According to hybrid DFT (HSE06), the (11-20) facet of hexagonal YbPt2B (ytterbium platinum boride) (space group P6222) (8.9 Å thick film) has a theoretical energy band gap of 0.0 eV.
At the DFT-PBEsol level, monoclinic intermetallic Ti3Pt5Ag4 (space group Cm) shows a D_calc of 13.64 g/cc, a mean NN distance of 2.609 Å, a unit cell dimension a of 8.021 Å, a cell parameter along the b axis of 7.817 Å, a c-axis lattice parameter of 6.378 Å and a conventional unit-cell parameter β of 109.3 °.
At the DFT (r2SCAN) level, the (100) facet of tetragonal intermetallic LaAg4Al2 (space group I4/mmm) (3.5 Å thick film) (remark: doubtful) shows a D(E) averaged from about 0.2 eV below to about 0.2 eV above EF of 0.550 states/eV per atom.
According to DFT (r2SCAN), a neutral Ag monovacancy in tetragonal Ag2NaPS4 (space group I-42m) (32-atom simulation cell) has a mean outward displacement of first-shell atoms from the defect site of -0.187 Å and a maximum host-atom displacement of 0.498 Å.
According to r²SCAN+SOC, the (110) surface of Mg3IrAu2 (space group P4/mmm) (11.0 Å film) has a WF of 4.3 eV.
At the DFT-PBEsol level, a neutral Nb-on-Zr antisite (next to 1 C and 5 N) in tetragonal CN5NbZr5 (space group P4/mmm) (48-atom supercell, elemental reference states) shows a formation enthalpy of 1.4 eV.
At the DFT-PBEsol level, the (010) facet of monoclinic Ag2STe3 (space group Cc) (18.1 Å thick film) shows a theoretical energy band gap of 0.0 eV.
At the DFT-PBEsol level, hexagonal Y2Cu2Se (yttrium copper selenide) (space group P-6m2) shows a cell volume per atom of 21 Å³ per atom.
At the DFT (r2SCAN) level, a neutral Sn-on-Pd antisite (site 2 of 3) in tetragonal Sr2Pd4Sn3As (strontium palladium tin arsenide) (space group P-4m2) (30-atom simulation cell) shows a mean outward displacement of first-shell atoms from the defect site of 0.195 Å and a maximum host-atom displacement of 0.204 Å.
At the OFR2 level, Sc4WRu5 (space group P4/mmm) (remark: doubtful: it includes the strain energy of another functional's geometry) shows an E_f of -0.4 eV/atom.
At the DFT (r2SCAN) level, the (100) surface of MoIr8 (space group I4/mmm) (8.1 Å film) shows a D(E) averaged from about 0.2 eV below to about 0.2 eV above EF of 0.949 states/eV per atom.
According to DFT-PBEsol, a neutral Pd-on-Te antisite in MgPd5Te (space group P4/mmm) (28-atom cell, from the pure elements) has a formation enthalpy of 2.8 eV.
At the DFT-PBEsol level, monoclinic CdMg2Se4TeZn2 (space group Cm) shows an E_f of -0.7 eV/atom.
At the DFT-PBEsol level, a neutral Si monovacancy in triclinic Pd8SSi2 (space group P-1) (33-atom simulation cell) (remark: doubtful: it relaxed to a cell whose proportions differ from the given one's by over 8%) shows a D(E) averaged from about 0.4 eV below to about 0.4 eV above EF of 0.470 states/eV per atom.
According to DFT (r2SCAN), vanadium replacing Se in tetragonal MgO4Se (space group I-4) (1 in every 8 substituted) has a substitutional energy of -3.9 eV.
At the DFT (r2SCAN) level, As replacing Se in orthorhombic Cs2Li2ZrSe4 (cesium lithium zirconium selenide) (space group C222) (1 in every 16 substituted) shows a net μ_spin per cell of 1 μB and a max. atomic spin moment ms of 0.436 μB.
At the hybrid DFT (HSE06) level, a neutral Sn monovacancy in tetragonal intermetallic Zr2Ni2Sn (space group P42/mnm) (40-atom supercell, elemental reference states) (remark: doubtful: it includes the strain energy of another functional's geometry) shows a formation enthalpy of 3.8 eV.
According to DFT-PBEsol, Ni replacing Ru in filled skutterudite BaRu4Sb12 (1 in every 8 substituted) has a unit cell dimension a of 9.287 Å, a doped-site bond distance d_avg, averaged over the 6 nearest neighbours of 2.600 Å and a per-atom volume change ΔV/V0 of -0.583 %.
At the hybrid DFT (HSE06) level, Nb replacing Ta in trigonal Ti3TaIn2C2 (titanium tantalum indium carbide) (space group P3m1) (1 in every 4 substituted) shows a D(E) averaged from about 0.4 eV below to about 0.4 eV above EF of 0.266 states/eV per atom.
At the hybrid DFT (HSE06) level, Pt replacing Ni in cubic intermetallic ZrNiCuZn (space group F-43m) (1 in every 8 substituted) shows a D(E) averaged from about 0.4 eV below to about 0.4 eV above EF of 0.559 states/eV per atom.
At the r²SCAN+rVV10 level, orthorhombic Co6HfTi2Si6 (cobalt hafnium titanium silicide) (space group Fmmm) shows a cell volume per atom of 13 Å³ per atom.
According to DFT-PBEsol, a (100) film of SrMg2Ag4 (about 11 Å thick (on the ordered crystal's own axes)) has a unit cell dimension a of 5.626 Å, a cell parameter along the b axis of 7.166 Å, a mean NN distance of 2.811 Å and a z_max − z_min of the atomic positions of 9.713 Å.
According to hybrid DFT (HSE06), a neutral S vacancy (site 1 of 4) in Cd4SnS4Se (space group Cm) (30-atom cell) (remark: doubtful: the average over energy may be far from the value at the Fermi level itself, and can even change the other way) has a D(E) averaged from about 0.4 eV below to about 0.4 eV above EF of 0.036 states/eV per atom.
According to DFT (r2SCAN), a neutral La-on-Ag antisite (6-fold site) in trigonal LaAg3Sb2 (lanthanum silver antimonide) (space group P-3m1) (36-atom supercell, elemental reference states) has a formation enthalpy of -1.0 eV.